DFT results

When the Σ73 (981)[-111] symmetric tilt grain boundary in fcc Al is calculated with RPBE (remark: not checked against measurements; a lower structure may exist; the work of separation may be too high; may not be converged; may depend on the cell's size), the separation energy is 1.52 J/m^2.

When an As atom (bonded to 1 As at 2.52 Å, 1 Ga at 2.53 Å and 1 In at 2.63 Å; 1.0 Å into the In0.5Ga0.5As from the interface) in a stack of Al₂O₃ on the As-terminated (001) face of In₀.₅Ga₀.₅As is calculated with PBEsol ΔSCF on HSE06 geometries (remark: atoms' shifts narrowly missed their lab check; one small model of the interface; the alloy is an ordered stand-in), the As 3d core-level shift with respect to the mean binding energy in the In₀.₅Ga₀.₅As interior is 0.22 eV, the initial-state ΔBE(As 3d) vs. mean line in the In₀.₅Ga₀.₅As interior is 0.22 eV and the ΔBE(As 3d) from final-state screening (vs. In₀.₅Ga₀.₅As interior average) is 0.00 eV.

We ran DFT-PBEsol on (La, Al) co-substituted perovskite SrTiO₃ (1 La on Sr sites and 1 Al on Ti sites per 4 formula units) ((001) epilayer, -3% biaxial strain, most stable atomic arrangement identified, sp. gr. P2) (remark: not checked against measurements; for one orientation of the dopants) and found that its lowest optical phonon frequency ω(Γ) for the 20-atom cell with no LO-TO correction is 91 cm-1 and its highest Γ-point optical phonon frequency (20-atom cell, without LO-TO splitting) is 837 cm-1.

We ran rev-vdW-DF2 on the surface reaction SiCl₃N(CH₃)₂(ad) → N(CH₃)₂(ad) + SiCl₃(ad) on Si-terminated TiSi₂(021) (C49 phase, axis order a < c < b) (remark: not checked against measurements) and found that its reaction energy relative to isolated adsorbed species, without coadsorbate interactions is -0.79 eV.

We ran RPBE//r2SCAN+rVV10 on the reaction Al (adatom) + Ga (top layer) → Al (top layer) + Ga (adatom) (an adatom's exchange into the top layer) on clean GaN(11-20) (1.14 nm² cell) (remark: not checked against measurements; its electronic state is in doubt) and found that its activation energy barrier (Ea) is 1.15 eV and its reverse barrier height Eb,rev is 2.85 eV.

When 4-layer WS₂ with AbA BaB AbA BaB stacking (registry given bottom first, anions in caps) is calculated with HSE06 on r2SCAN+rVV10 geometries (remark: not checked against measurements), the calculated bandgap is 1.74 eV.

When the point defect Tc_Si in diamond cubic silicon (space group Fd-3m) (charge 0, spin 1/2, about D2d symmetry, nucleus: Si with 4 Si at 2.35 to 2.36 Å, 3.86 Å from the atom with the most spin, mean of 4 alike) is calculated with PBEsol on HSE06 geometries (remark: another electronic state than HSE06's; not a gapped ground state in this method), the Voronoi atomic spin population ρ is 0.003 electrons.

When gaseous AsFCl (name: chlorofluoroarsenic) is calculated with ωB97M-V without VV10//ωB97X-D3(BJ) (remark: not checked against measurements), the isotropic static electronic polarizability is 6.67 Å^3.

When the point defect W_Al in B3 aluminum arsenide is calculated with DFT (r2SCAN) (remark: this charge state isn't settled), the d_min(W–As), q = 0 is 2.50 Å, the off-centre displacement of the W atom at charge 0 is 0.05 Å, the d_min(W–As), q = -1 is 2.44 Å and the off-centre displacement of the W atom at charge -1 is 0.01 Å.

We ran DFT (r2SCAN) on the asymmetric 50.1° grain boundary (2 -3 0)/(-2 8 -7) (Σ39) in CsCl-type IrAl and found that its V_exc per unit area is 0.48 Å, its minimum Al-Al distance is 2.45 Å, its minimum Al-Ir distance is 2.34 Å and its minimum Ir-Ir distance is 2.67 Å.

We ran ωB97M-V//ωB97X-D3(BJ) on the gas-phase dissociative ionization e⁻ + NiMe → Ni⁺ + CH3 + 2 e⁻ (remark: not checked against measurements; the double hybrid and the other functionals disagree) and found that its thermochemical reaction threshold ΔE(0 K) is 10.13 eV.

When an extra Na atom in PSG with P:Si = 1:8 (+1 charge state, Fermi level at the middle of the gap, averaged over supercells using the most stable site in each) is calculated with DD-PBE0 on r2SCAN geometries (remark: not checked against measurements; the glass is a bond-switching model), the formation energy with μ_Na set to the energy of an isolated Na atom is -3.64 eV.

When gaseous Cu(hfac)⁻ (doublet, anion of: (hexafluoroacetylacetonato)copper) is calculated with ωB97X-D3(BJ), the charge on the Cu atom from Hirshfeld population analysis (HPA) is 0.35 e, the Hirshfeld charge on the hexafluoroacetylacetonato ligand is -1.35 e, the Hirshfeld spin on Cu is 0.02 and the Hirshfeld spin population on the hexafluoroacetylacetonato ligand is 0.98.

When the aqueous equilibrium [NbOF(OH)2(H2O)2] + HF ⇌ [NbOF2(OH)(H2O)2] + H2O is calculated with r2SCAN-D4/SMD//B3LYP-D4 with no outer waters (remark: not checked against measurements, and ωB97M-V/SMD's mean absolute error on binding constants is 8.1 log units), the logarithmic equilibrium constant log K at 25 °C is 8.6.

When one Kr atom in hydrogenated amorphous SiC with 42 atomic percent hydrogen (simulated as Si₄₀C₄₄H₆₀) (at the saddle point of the hop through one cell's limiting aperture, centered 1.42 Å from the closest atom of the undeformed glass, nearest contact Kr–H 2.28 Å) is calculated with r2SCAN+rVV10 (remark: the glass is a bond-switching model), the Kr Bader charge is -0.01 e, the maximum atomic displacement of the glass is 1.00 Å and the glass-network distortion energy ΔE_dist is 1.41 eV.

When the surface reaction CH₃NCH₂(ads) + O(ads) → CH₃NCH(ads) + OH(ads) on W(110) is calculated with r2SCAN+rVV10//rev-vdW-DF2 (remark: not checked against measurements), the reaction energy relative to isolated adsorbed species, without coadsorbate interactions is 0.51 eV.

We ran r2SCAN with HSE06 band edges on Ge on Se's site in zinc-blende ZnSe (space group F-43m) (remark: may be too deep; the host's gap may be too narrow) and found that its E(+/2+) - E_VBM is 0.33 eV, its E_CBM - E(+/2+) is 2.09 eV, its E(0/+) - E_VBM is 0.64 eV and its E_CBM - E(0/+) is 1.78 eV.

We ran rev-vdW-DF2//PBE0-D3(BJ) on the gas-phase reaction AlH2F → AlF + H2 (remark: not checked against measurements) and found that its ΔH_rxn at 298 K is 44.9 kJ mol⁻¹.

We ran r2SCAN+rVV10 on Ce-doped polar orthorhombic ZrO₂ (Pca2₁) with Ce on 6.25% of cation sites ((111) film, equibiaxial strain 0%, one SQS realization (Zr₃₀Ce₂O₆₄), lowest unconstrained path found for polarization switching in 32 f.u.) and found that its transition-state volume per cation is 34.43 Å^3 and its calculated bandgap (at the transition state) is 2.55 eV.

We ran r2SCAN+rVV10//rev-vdW-DF2 on (CH₃)₂NNH₂(ads) → N(CH₃)₂(ads) + NH₂(ads) on F-covered Ir(111), initial F coverage 9.7 atoms nm⁻² (in-plane cell area 1.03 nm²) (remark: the same calculation in rev-vdW-DF2 missed its lab check on clean surfaces' barriers; the barrier may be too low, as DFT didn't follow the whole path) and found that its ETS − EIS, with the adsorbed reactant as initial state is 0.91 eV, its reverse activation barrier from the separately adsorbed products is 1.44 eV and its TS energy shift, covered minus clean surface, gas-referenced is -1.44 eV.

When Rh4 cluster adsorbed on clean RuAl(110) (lowest-energy structure lying parallel to the surface) is calculated with DFT-PBEsol, the min. d(Rh–Rh), intracluster is 2.58 Å, the closest contact with a surface Al atom is 2.41 Å, the Bader net charge on the supported cluster (positive = electron-deficient) is -2.08 e, the net Hirshfeld spin moment of the cluster is 0.0 μ_B and the cluster–support adhesion energy, E_adh (gas-phase cluster fixed in the adsorbed geometry as reference, positive for binding) is 13.50 eV.

We ran DFT-PBEsol on a single Ru adatom on α-cristobalite SiO2(101) with 4.9 single silanols per nm² (unreacted with the surface) (remark: the same calculation in r2SCAN+rVV10 missed its lab check; may include a change of the surface itself; rests on an intact structure that is metastable against reacting with the surface) and found that its Eb = E_slab + E_atom − E_slab+atom is 1.25 eV.

We ran ωB97M-V//ωB97X-D3(BJ) on the gas-phase ion-pair formation e⁻ + Mo(C4H6)(CO) → Mo(CO)⁻ + 1,3-C4H6⁺ + e⁻ (ligand: butadiene) (remark: not checked against measurements; the double hybrid and the other functionals disagree; a ground state's spin is unsure; spin-contaminated) and found that its thermochemical reaction threshold ΔE(0 K) is 10.72 eV.

We ran DD-PBE0 on r2SCAN geometries on an interstitial Mo in organosilicate glass (SiCOH) with CH₂ making up a quarter of the inter-silicon bridges (q = 0, average of the lowest-energy sites of the cells) (remark: not checked against measurements; the glass is a bond-switching model; this method may prefer other sites) and found that its formation energy with μ_Mo set to the energy of an isolated Mo atom is -0.23 eV.

When the step with initial state CI* and final state C* + I* on Ru (0001) is calculated with harmonic transition-state theory on optB88-vdW//rev-vdW-DF2 (remark: the same calculation in rev-vdW-DF2 missed its lab check on barriers; no saddle was found on the path), the log10 of the forward rate coefficient in s⁻¹ at 200 °C is 13.0, the log10 of the forward rate coefficient in s⁻¹ at 300 °C is 13.1, the log10 of the forward rate coefficient in s⁻¹ at 400 °C is 13.1 and the log10 of the reverse reaction rate per site in s⁻¹ at unit coverages and 300 °C is -2.5.

We ran r2SCAN-D4//ωB97X-D3(BJ) on the gas-phase dissociative ionization e⁻ + In(MeCp)Me2 → InMe2⁺ + MeCp + 2 e⁻ (remark: not checked against measurements) and found that its thermochemical reaction threshold ΔE(0 K) is 8.23 eV.

When the reaction Si-Si + HF → Si-F + H-Si of one molecule with one Si-Si bond in amorphous silicon nitride with excess silicon and 13 at.% incorporated H (SiN:H, simulated as Si₅₂N₅₆H₁₆) (at one 2.56 Å bond picked for a low transition state, with the attacked Si bonded to 1 H, 2 N and 1 Si, and the leaving Si to 1 N and 3 Si at angles of 89°, 118° and 126° to the bond, in the product) is calculated with r2SCAN+rVV10 (remark: the glass is a bond-switching model), the net Bader charge of the silicon atom under attack is 3.03 e, the net atomic charge of the leaving Si from Bader analysis is 1.46 e, the QTAIM charge of the molecule's F atom is -0.87 e and the net atomic charge of the transferred H from Bader analysis is -0.65 e.

When the V_Ge-Oᵢ associate in zinc-blende SiGe (ordered phase of the alloy, minimum-energy defect configuration at each q) is calculated with hybrid DFT (HSE06) (remark: not checked against measurements), the ΔEf (q = 0) at a hydrostatic volume change ΔV/V0 = -1.5% is -153 meV, the ΔEf (q = 0) at a hydrostatic volume change ΔV/V0 = +1.5% is 133 meV, the strain-induced change in formation energy of the defect in charge state 0, most favourable orientation, (001) biaxial strain of -2% is -775 meV, the strain-induced change in formation energy of the defect in charge state 0, most favourable orientation, (001) biaxial strain of +2% is -2 meV, the ΔE_form (-1% strain, uniaxial stress ∥ [110], q = 0, most stable orientation) is -189 meV and the ΔE_form (+1% strain, uniaxial stress ∥ [110], q = 0, most stable orientation) is 1 meV.

We ran LAK on r2SCAN geometries on an O atom (bonded to 2 Ga and 1 Zn at 1.82 to 1.97 Å) in non-crystalline In–Ga–Zn oxide with [In]:[Ga]:[Zn] = 1:2:1 (quenched sample no. 2, free of defects) (remark: such values missed their lab check; a learned potential made the glass) and found that its nuclear quadrupole coupling constant C_Q of ¹⁷O is 4.43 MHz.

When the point defect Ta_Ca in fluorite calcium fluoride is calculated with DFT (r2SCAN) (remark: this charge state isn't settled), the d_min(Ta–F), q = -1 is 2.06 Å, the off-centre displacement of the Ta atom at charge -1 is 0.68 Å, the d_min(Ta–F), q = -2 is 2.09 Å, the off-centre displacement of the Ta atom at charge -2 is 0.91 Å, the d_min(Ta–F), q = -3 is 2.24 Å and the off-centre displacement of the Ta atom at charge -3 is 0.47 Å.

When the point defect B_O in cubic dysprosium oxide is calculated with DFT (r2SCAN), the d_min(B–Dy), q = -2 is 2.29 Å, the off-centre displacement of the B atom at charge -2 is 0.34 Å, the d_min(B–Dy), q = -3 is 2.28 Å and the off-centre displacement of the B atom at charge -3 is 0.43 Å.

When CH₃C(CH₂)CH₃ transfer from adsorbed Ti(CH₃C(CH₂)CH₃)Cl₃ to the Al-terminated Al₃Ti(110) surface to leave adsorbed TiCl₃ is calculated with harmonic transition-state theory on optB88-vdW//rev-vdW-DF2 (remark: the same calculation in rev-vdW-DF2 missed its lab check on barriers; the barrier may be far too high, as the path may not begin at the reactant's lowest pose), the log10 of the forward rate coefficient in s⁻¹ at 200 °C is 7.5, the log10 of the forward rate coefficient in s⁻¹ at 300 °C is 8.7, the log10 of the forward rate coefficient in s⁻¹ at 400 °C is 9.5 and the log10 of the reverse reaction rate per site in s⁻¹ at unit coverages and 300 °C is 7.7.